formula & space group & system & theory & result \\
\hline
YFe$_3$Co$_2$ & P6/mmm & - & DFT-PBE & net spin moment 1.67 μB/atom \\
Yb$_3$Lu$_4$O$_9$ & C2/m & - & hybrid DFT (HSE06) & net spin moment 0.00 μB/atom \\
Rb$_6$As$_2$Te$_7$ & P-1 & - & r²SCAN+rVV10 & ΔE$_f$ -0.82 eV/atom \\
Ti$_3$NH$_4$ & R-3m & - & DFT (r2SCAN) & average volume per atom 7.7 Å³ per atom \\
Fe$_3$CrO$_6$ & R3 & transition: Curie & r²SCAN linear response, mean field & mean-field Curie temperature from linear-response theory 1004 K \\
UReOs & Cmcm & - & DFT (r2SCAN) & theoretical E$_g$ 0.00 eV \\
clinopyroxene MgFeSi2O6 & C2/c & - & hybrid DFT (HSE06) & HSE06 band gap 4.11 eV \\
Rb$_2$Tl$_8$S$_5$ & P1 & - & r²SCAN+rVV10 & net spin moment 0.00 μB/atom \\